Calculated properties

We ran scalar-relativistic r2SCAN on an isolated system of one neutral boron atom and one neutral calcium atom (spin-polarized (unrestricted), lowest state found) and found that its mean-square total spin ⟨S²⟩ at a distance of 1.4 Å is 0.77, its mean-square total spin ⟨S²⟩ at a distance of 1.5 Å is 0.77, its mean-square total spin ⟨S²⟩ at a distance of 1.6 Å is 0.77, its mean-square total spin ⟨S²⟩ at a distance of 1.8 Å is 3.75, its mean-square total spin ⟨S²⟩ at a distance of 2 Å is 3.76 and its mean-square total spin ⟨S²⟩ at a distance of 2.2 Å is 3.77.
We ran r2SCAN+rVV10 on the reaction O-H* + SiMe2(NMe2)2 → O-SiMe2(NMe2)* + HNMe2 (first ligand exchange) on α-cristobalite SiO2(101) with 4.9 single silanols per nm² (1.63 nm² cell) (remark: this method missed its lab check on barriers; a higher saddle may lie on the way) and found that its forward reaction barrier from the adsorbed state is 0.52 eV and its relative energy of the transition state (zero = separated reactants) is -0.48 eV.
We ran r2SCAN ΔSCF on r2SCAN+rVV10 geometries on a Hf atom (bonded to 4 I, and to 2 Si of the surface) of intact adsorbed HfI4 on bare Si(100), with buckled dimers (p(2×2)) (coverage 0.85 per nm²) (remark: its lab check passed, but had no case like this; its calibration, in a metal, may not carry over; less sure, as electrons probably drifted into a level that the hole pulls down; less sure for a transition metal in a compound) and found that its Hf 4f7/2 XPS peak position on a binding-energy scale zeroed at the adsorbate-free surface's vacuum level and calibrated with one measured line is 20.96 eV.
When the reaction O-Hf(C5H5)(NMe2)2* + H2O → O-Hf(C5H5)(NMe2)(OH)* + HNMe2 (co-reactant's ligand exchange; following O-H* + HfCp(NMe2)3 → O-Hf(C5H5)(NMe2)2* + HNMe2; the grafted Hf is bonded to one O of the surface) on amorphous Ta2O5 with 4.7 OH per nm² (1.27 nm² cell) is calculated with ωB97M-V//r2SCAN+rVV10 (remark: not checked against measurements; one patch of a glass that a learned potential made; other bonds change too), the reaction energy from separated reactants to separated products is 0.06 eV, the energy of the adsorbed products relative to the separated reactants, before desorption is -1.34 eV and the energy required to desorb the gaseous product is 1.40 eV.
We ran rev-vdW-DF2 on the bond scission of adsorbed CH₃Cl that gives CH₃* and Cl* on rhodium (211) and found that its C-Cl bond length in the transition state (breaking bond) is 2.30 Å, its ν‡ (magnitude of the imaginary frequency, fixed slab) is 393 cm⁻¹, its q_ads(TS), net Bader charge is -0.13 e and its ZPE difference between transition state and initial state is -0.08 eV.
We ran r2SCAN+rVV10 on initially clean RuAl(110) after adsorption of 23.9 F atoms per nm² (surface area of 1.00 nm² per cell) (remark: a rebuilt layer, which a real surface needn't reach; r2SCAN+rVV10's magnetism here may be an artefact) and found that its pre-modification mean Bader charge, lifted surface Al bonded to 4 added F is 1.72 e and its mean q_Bader(Al) after modification, lifted surface Al bonded to 4 added F atoms is 2.63 e.
When an O atom (bonded to 2 Ga and 2 Zn; 2.60 Å from the defect) at an O vacancy holding one H (charge +1; as H on metal; the missing O was bonded to 3 Ga; nearest metals Ga at 1.9 Å, Ga at 2.4 Å, Ga at 2.6 Å, Ga at 3.0 Å and Zn at 3.3 Å) in amorphous Ga-Zn oxide (Ga:Zn = 2:1) is calculated with DFT-r2SCAN (remark: such values missed their lab check; a learned potential made the glass; includes a lasting rearrangement of the glass), the C_Q(¹⁷O) is 3.19 MHz and the EFG asymmetry parameter η is 0.62.
When a Zn atom (neighbours O at 1.91, 1.94 and 2.03 Å; H at 1.64 Å; nearest metal Zn at 2.99 Å; 1.64 Å from the defect) at an O vacancy holding one H (charge -1; as H on metal; the missing O was bonded to 2 Ga and 2 Zn; nearest metals Ga at 1.3 Å, Zn at 1.8 Å, Zn at 2.1 Å, Zn at 3.2 Å and Zn at 3.4 Å) in amorphous Ga-Zn oxide (Ga:Zn = 1:1) is calculated with LAK on r2SCAN geometries (remark: such values missed their lab check; a learned potential made the glass; metals trap two of the electrons, and in HSE06 such forms are almost never as stable as charge +1), the ⁶⁷Zn NMR quadrupolar coupling parameter C_Q is 16.7 MHz and the EFG asymmetry parameter η is 0.81.
When the reaction MoO2Cl2 → MoO2Cl* + Cl* at a full inhibitor layer of bis(dimethylamino)dimethylsilane (bound by SiMe2(NMe2)2 → SiC6H17N2* + ½ H2; 1.2 per nm²), less one molecule per cell, on clean (111) facet of Pt (10 Pa gas pressure, 1.67 nm² cell) is calculated with transition-state theory on optB88-vdW//r2SCAN+rVV10 (remark: not checked against measurements; with estimated vibrations), the decadic logarithm of the reverse reaction rate constant, k in s⁻¹, at 400 °C is 10.9 and the log10(forward TOF / s⁻¹) at 400 °C, without the back reaction is 4.2.
When an O atom (of a hydroxyl; neighbours Zn at 1.99 Å (which has 4 O), Zn at 2.04 Å (6 O), In at 2.15 Å (6 O); H at 1.007 Å; 1.01 Å from the defect) at interstitial H (charge +1; as a hydroxyl; nearest metals Zn at 2.3 Å, Zn at 2.3 Å, Zn at 2.6 Å, Zn at 2.6 Å and In at 2.8 Å) in amorphous-phase InGaZnO₄ is calculated with DFT-r2SCAN (remark: such values missed their lab check; a learned potential made the glass), the C_Q(¹⁷O) is -4.29 MHz and the EFG asymmetry parameter η is 0.27.
When a full inhibitor layer of methanesulfonic acid (bound by MeSO3H + NH2* → CH3SO3* + NH3) on amorphous Si₃N₄ film surface with NH₂ and NH site densities of 4.3 and 4.3 nm⁻², respectively (1.16 nm² slab cell, inhibitor loading 3.4 molecules/nm²) is calculated with r2SCAN+rVV10 (remark: one patch of a glass that a learned potential made; the slab has a lower form), the mean O-Si bond length to the surface is 1.69 Å, the mean Bader charge of the largest adsorbed fragment of a molecule is -0.88 e and the difference in cell dipole moment, inhibited minus uninhibited surface (positive if its positive end points outward) is -0.74 e Å.
When the gas-phase dissociation SnCl2(py) → SnCl2 + pyridine (py: pyridine) is calculated with ωB97M-V//ωB97X-D3(BJ) (remark: not checked against measurements), the bond cleavage energy at 0 K is 1.01 eV.
We ran ωB97X-D3(BJ) on the gas-phase reaction Si(OCH3)3(CH2CH2CH3) + Si(O)(OSiH3)2 → Si(OCH3)(OSiH3)2(OSi(OCH3)2(CH2CH2CH3)) (second reactant: a molecular model of a silanone, which is an Si=O; surface modeled: silica) and found that its change in entropy from reactants to products at 298 K and 1 bar is -204.0 J/(mol K) and its change in zero-point energy on reaction is 8.6 kJ mol⁻¹.
We ran r2SCAN+rVV10 on (tert-butyl)(dimethylamino)dimethylsilane adsorbed on bare Ru(0001) (1.01 nm² cell) and found that its adsorption energy for molecular (undissociated) adsorption, negative if favourable is -1.36 eV.
When an O atom (of a hydroxyl; neighbours Ga at 1.88 Å (which has 4 O), Zn at 1.97 Å (4 O), Zn at 2.39 Å (5 O); H at 0.981 Å; 0.98 Å from the defect) at interstitial H (charge +1; as a hydroxyl; nearest metals Ga at 2.3 Å, Zn at 2.4 Å, Zn at 2.7 Å, Zn at 2.7 Å and Ga at 3.2 Å) in amorphous phase of In-Ga-Zn-O with 1:3:2 cation stoichiometry is calculated with HSE06 ΔSCF on r2SCAN geometries (remark: a learned potential made the glass; without the cell's charged background, about 0.2 eV higher per unit of positive charge), the O 1s XPS binding energy shift vs. the mean over O atoms in the defect-free film is 2.14 eV.
We ran DFT-r2SCAN on interstitial H at the Σ3 (111)[1-10] symmetric tilt grain boundary in bcc Mo (one H atom per 0.17 nm² of boundary, pulled along its normal at 0 K with the lateral lattice held, 30-site bicrystal 4.5 Å across at its narrowest with boundaries 14 Å apart) and found that its mean lateral stress (at the highest normal stress, tension positive) is 21.2 GPa and its shear stress on the boundary plane (at the highest normal stress) is 0.0 GPa.
When the reaction P-O + HCl → P-Cl + H-O of one molecule with one P-O bond in P-doped silica glass (PSG, atomic P/Si = 1/8, Si₃₂P₄O₇₄ supercell) (for cleavage of an individual 1.58 Å P–O bond chosen for a low-lying transition state, target P bearing 4 O, departing O shared by 1 P and 1 Si, bridging angle 137°) is calculated with r2SCAN+rVV10 (remark: the glass is a bond-switching model; other bonds change too; the highest of 2 saddles), the ΔE_ZPE at the TS (vs. free gas + empty glass) is 0.11 eV.
When the elementary step MoO₂I* → MoO₂* + I* on Si-terminated MoSi₂(10-11) (hexagonal phase) is calculated with rev-vdW-DF2 (remark: this method missed its lab check; the barrier may be too low, as DFT didn't follow the whole path), the reaction barrier measured from the adsorbed reactant is 0.75 eV.
We ran DD-RSH-CAM on an In dopant on a C site in 4H-SiC (lattice site of multiplicity 2 and Wyckoff letter b, bonded to 4 Si, bond lengths averaging 1.88 Å) (remark: this method missed its lab check) and found that its E(4+/3+) - E_VBM is 0.38 eV, its E_CBM - E(4+/3+) is 2.96 eV, its E(3+/2+) - E_VBM is 0.62 eV, its E_CBM - E(3+/2+) is 2.72 eV, its E(2+/+) - E_VBM is 1.17 eV and its E_CBM - E(2+/+) is 2.17 eV.
When the gas-phase dissociative ionization e⁻ + Ta(allyl)Cl4 → Ta(allyl)Cl3⁺ + Cl + 2 e⁻ is calculated with r2SCAN-D4//ωB97X-D3(BJ) (remark: not checked against measurements), the thermochemical threshold Eth(0 K) is 10.32 eV.
We ran transition-state theory on optB88-vdW//r2SCAN+rVV10 on the reaction [C5H14NSi]* + Ru(EtCp)2 → EtCp* + [C5H14NSi]Ru(EtCp)* (Ru(EtCp)2 = bis(ethylcyclopentadienyl)ruthenium) at a full inhibitor layer of (dimethylamino)trimethylsilane (bound by SiMe3(NMe2) → SiC5H14N* + ½ H2; 2.0 per nm²) on clean (0001) facet of Co (10 Pa gas pressure, 1.47 nm² cell) (remark: not checked against measurements; a structure isn't fully relaxed; from a constrained structure, not a true saddle; the final products' energy is unknown; with estimated vibrations) and found that its log10 of the net turnover frequency in s⁻¹ at 150 °C, neglecting competing reactions is -21.9, its log10 of the net turnover frequency in s⁻¹ at 250 °C, neglecting competing reactions is -18.0 and its log10 of the net turnover frequency in s⁻¹ at 350 °C, neglecting competing reactions is -15.3.
We ran DFT-HSE06 on a F dopant on an O site in alpha-quartz GeO₂ in P3₁21 (global-minimum configuration found for each charge state) (remark: not checked against measurements) and found that its hydrostatic strain-induced shift in formation energy for charge state q = -1 at ΔV/V = -1.5%, with EF at the valence band maximum is 4 meV, its hydrostatic strain-induced shift in formation energy for charge state q = -1 at ΔV/V = +1.5%, with EF at the valence band maximum is -4 meV, its strain-induced shift in formation energy under -2% in-plane biaxial strain on (001), q = -1, EF = E_VBM is 46 meV, its strain-induced shift in formation energy under +2% in-plane biaxial strain on (001), q = -1, EF = E_VBM is -61 meV, its ΔE_form (-1% strain, uniaxial stress ∥ [100], q = -1, EF at VBM, most stable orientation) is 6 meV and its ΔE_form (+1% strain, uniaxial stress ∥ [100], q = -1, EF at VBM, most stable orientation) is -20 meV.
When a C atom (bonded to 3 H and Si; C-Si 1.85 Å) of intact adsorbed SiMe2(NMe2)2 on clean (10-10)-oriented AlN surface (coverage 1.08 × 10¹⁴ cm⁻²) is calculated with r2SCAN+rVV10 (remark: at best metastable, as a reacted form is lower), the C–H bond length is 1.09 Å and the height relative to the topmost heavy atom of the surface before adsorption is 2.9 Å.
We ran transition-state theory on rev-vdW-DF2//r2SCAN+rVV10 on the reaction CH3S* + H2O → MeSH + OH* at a full inhibitor layer of methanethiol (bound by MeSH → CH3S* + ½ H2; 6.1 per nm²) on clean (111) facet of Cu (10 Pa gas pressure, 1.48 nm² cell) (remark: r2SCAN+rVV10 missed its lab check on layers' densities and losses; a higher saddle may lie on the way; a lower path may exist) and found that its Arrhenius activation energy of the reaction from the adsorbed state at 250 °C is 0.80 eV, its log10 k_fwd (k_fwd in s⁻¹, adsorbed reactant) at 250 °C is 2.2, its decadic logarithm of the reverse reaction rate constant, k in s⁻¹, at 250 °C is 13.0 and its log10 of the reaction probability per impingement at T = 250 °C is -10.5.